Relaxed structures from a DFT study of an O vacancy near the interface of amorphous Al2O3 on β-Ga2O3(-201)

They can include metastable forms and reference structures, such as a clean host or a free molecule. Learned potentials proposed many of the starting structures, and made any amorphous part.

A reaction's end (Al48Ga60H2O161, charge +2), relaxed in HSE06:
271
Lattice="10.5862 0 0 0.3246 10.5813 0 0 0 25.3893" pbc="T T T"
Al 0.437 9.966 0.034
Ga 5.92 8.668 0.135
Ga 3.654 6.692 0.24
Ga 7.733 0.086 0.427
Ga 1.715 4.334 0.396
Ga 10.009 2.361 0.491
O 5.418 6.967 0.815
O 3.389 4.894 0.853
O 6.863 1.687 0.956
O 9.483 0.597 1.062
O 1.094 2.741 1.09
O 0.393 5.559 1.054
O 7.543 9.067 1.063
O 4.739 9.998 1.083
O 6.115 4.151 1.23
O 8.381 6.179 1.194
O 3.914 1.911 1.295
O 2.564 7.735 1.275
O 10.452 8.583 1.314
O 1.781 10.478 1.321
O 8.858 3.469 1.422
Ga 6.411 5.96 2.111
Ga 4.292 3.838 2.194
Ga 8.666 8.045 2.214
Ga 3.151 9.293 2.185
Ga 2.056 1.648 2.297
Ga 1.016 7.225 2.266
Ga 4.912 0.812 2.537
Ga 7.304 2.949 2.46
Ga 9.372 5.02 2.527
Ga 10.814 10.138 2.634
O 2.763 3.233 3.221
O 4.909 5.365 3.2
O 7.098 7.411 3.186
O 3.227 0.393 3.342
O 5.532 2.525 3.302
O 9.889 6.776 3.274
O 0.548 1.14 3.428
O 7.648 4.677 3.363
O 2.066 6.056 3.418
O 4.271 8.225 3.398
O 1.46 8.867 3.414
O 9.209 9.525 3.403
O 6.444 10.298 3.437
O 8.313 1.795 3.56
O 10.524 3.96 3.561
Ga 3.748 6.557 4.012
Ga 5.958 8.588 4.036
Ga 1.644 4.402 4.108
Ga 7.76 0.155 4.17
Ga 9.973 2.318 4.183
Ga 3.17 0.532 5.24
Ga 5.378 2.669 5.205
Ga 7.547 4.792 5.236
Ga 9.751 6.901 5.18
Ga 1.364 8.972 5.278
O 4.901 0.963 5.662
O 7.08 3.09 5.722
O 9.267 5.212 5.704
O 0.86 7.284 5.728
O 3.063 9.423 5.741
O 4.218 3.854 5.94
O 3.657 6.63 5.889
O 8.598 8.084 5.946
O 5.856 8.741 5.894
O 7.67 0.281 5.992
O 2.031 1.74 5.97
O 9.853 2.411 6.009
O 1.487 4.509 5.953
O 6.398 5.986 5.955
O 10.776 10.193 5.975
Ga 0.481 1.156 7.015
Ga 8.089 2.053 7.038
Ga 2.667 3.275 6.996
Ga 10.274 4.164 7.018
Ga 4.845 5.398 6.962
Ga 1.887 6.252 6.994
Ga 7.043 7.513 6.974
Ga 4.083 8.366 6.979
Ga 9.22 9.611 7.002
Ga 6.245 10.503 6.989
O 9.299 0.794 8.008
O 6.518 1.475 7.98
O 0.902 2.918 8.004
O 8.705 3.604 8.001
O 3.099 5.037 7.995
O 0.325 5.689 7.995
O 5.271 7.149 7.982
O 2.507 7.803 7.959
O 7.447 9.25 7.992
O 4.69 9.929 7.951
O 1.538 0.07 8.205
O 3.719 2.194 8.19
O 5.89 4.329 8.202
O 8.083 6.436 8.204
O 10.268 8.533 8.206
Ga 3.224 0.525 8.781
Ga 5.387 2.665 8.803
Ga 7.561 4.786 8.82
Ga 9.764 6.871 8.811
Ga 1.368 8.978 8.792
Ga 9.2 0.903 9.881
Ga 0.794 3.037 9.877
Ga 2.988 5.144 9.879
Ga 5.179 7.247 9.863
Ga 7.353 9.356 9.87
O 0.317 1.343 10.398
O 2.503 3.454 10.395
O 4.685 5.574 10.425
O 6.874 7.673 10.415
O 9.048 9.795 10.405
O 3.125 0.632 10.629
O 8.041 2.105 10.633
O 10.219 4.232 10.635
O 4.009 8.433 10.616
O 1.259 9.084 10.639
O 6.189 10.564 10.61
O 5.297 2.765 10.656
O 7.476 4.889 10.677
O 1.831 6.33 10.665
O 9.671 6.983 10.666
Ga 1.354 0.272 11.641
Ga 6.483 1.52 11.646
Ga 4.644 9.976 11.625
Ga 3.535 2.404 11.675
Ga 8.669 3.65 11.661
Ga 5.701 4.523 11.72
Ga 0.262 5.757 11.689
Ga 7.893 6.622 11.725
Ga 2.46 7.863 11.663
Ga 10.087 8.727 11.677
O 1.982 1.805 12.632
O 10.701 10.284 12.622
O 4.736 1.163 12.714
O 6.931 3.288 12.736
O 4.126 3.955 12.658
O 6.322 6.063 12.701
O 8.525 8.171 12.658
O 2.88 9.601 12.665
O 7.52 0.44 12.835
O 9.714 2.573 12.833
O 9.12 5.402 12.778
O 0.686 7.524 12.781
O 5.681 8.903 12.83
O 1.302 4.669 12.852
O 3.466 6.834 12.946
Ga 9.216 0.896 13.346
Ga 0.821 2.995 13.39
Ga 7.363 9.346 13.405
Ga 2.966 5.142 13.458
Ga 5.16 7.264 13.463
Al 2.805 9.707 14.433
Al 4.681 1.19 14.517
Al 6.891 3.358 14.532
Al 9.149 5.462 14.603
Al 0.571 7.614 14.593
O 4.46 10.134 14.947
O 6.309 1.737 15.006
O 1.305 0.211 15.145
O 8.547 3.841 15.091
O 0.199 5.949 15.117
O 2.177 8.207 15.147
O 9.093 0.962 15.185
O 0.746 2.879 15.216
O 5.673 4.504 15.213
O 7.274 9.468 15.247
O 2.884 5.016 15.264
O 8.026 6.647 15.319
O 5.349 7.353 15.306
O 3.539 2.287 15.354
O 9.998 8.726 15.392
Al 6.443 6.046 15.911
Al 1.873 1.684 15.987
Al 7.324 0.634 16.095
Al 4.072 3.874 16.096
Al 9.66 2.69 16.205
Al 5.579 9.027 16.154
Al 10.508 10.323 16.16
Al 1.377 5.13 16.438
Al 8.47 8.265 16.406
Al 2.36 8.277 16.941
O 5.67 0.092 17.069
O 0.124 1.334 17.119
O 7.995 2.193 17.105
O 10.5 4.14 17.177
O 8.742 10.166 17.22
O 1.52 6.757 17.345
O 6.763 8.046 17.326
O 3.965 9.016 17.259
O 2.676 4.17 17.44
O 6.928 5.22 17.389
O 1.053 9.408 17.447
O 2.63 1.005 17.526
O 5.109 3.483 17.672
O 9.31 7.165 17.7
Al 4.112 0.11 17.898
Al 6.983 3.381 18.073
Al 1.114 0.379 18.239
Al 8.199 5.926 18.349
Al 0.327 7.387 18.647
Al 3.837 4.099 18.722
Al 7.809 0.548 18.765
Al 10.215 4.089 18.896
O 8.466 4.242 18.977
Al 6.639 8.259 19.085
O 6.638 1.907 19.184
O 10.694 5.724 19.551
O 2.134 7.869 19.641
O 4.376 0.421 19.66
O 4.216 5.532 19.685
O 7.473 6.786 19.721
O 4.948 8.321 19.723
O 7.561 9.621 19.674
O 1.187 0.155 19.918
O 9.148 0.652 19.881
O 0.458 2.862 19.861
O 10.326 8.544 19.902
O 3.509 2.929 20.016
Al 3.643 7.149 20.11
Al 5.223 2.029 20.265
Al 10.56 1.262 20.812
Al 1.947 3.059 20.804
Al 1.268 9.072 20.791
Al 9.064 9.559 20.778
Al 4.421 9.693 20.786
O 5.833 3.681 21.029
Al 5.054 5.277 21.349
Al 0.326 5.804 21.286
Al 7.984 6.478 21.382
O 1.667 4.648 21.651
O 4.112 6.846 21.81
O 2.92 9.413 21.761
O 1.557 1.817 21.944
O 9.228 5.208 21.857
O 8.641 8.016 21.913
O 10.662 10.182 21.864
O 5.395 1.427 21.983
O 0.893 7.282 22.022
O 6.431 6.204 22.126
O 5.539 9.303 22.099
O 9.475 2.165 22.255
O 8.177 10.52 22.305
Al 6.187 0.031 22.727
Al 5.531 3.072 22.742
O 4.288 4.415 22.774
Al 5.474 7.631 22.822
Al 8.905 3.717 22.887
Al 9.404 0.506 23.06
Al 2.643 4.782 23.139
Al 3.066 9.405 23.544
O 7.189 3.462 23.605
Al 1.722 1.746 23.666
Al 0.945 7.361 23.744
Al 8.597 8.293 23.652
H 7.992 1.857 23.979
O 6.889 8.002 24.002
O 3.008 0.521 24.118
O 2.026 3.441 24.13
O 2.176 6.124 24.238
O 4.251 8.173 24.203
O 9.825 7.048 24.259
O 1.474 8.964 24.254
O 0.184 1.074 24.35
O 5.039 2.475 24.404
O 9.699 4.107 24.441
O 9.347 9.784 24.4
O 5.958 0.01 24.517
H 8.438 1.508 24.49
Al 4.433 0.947 25.172
Al 6.426 3.095 25.246
Al 9.549 5.656 25.325
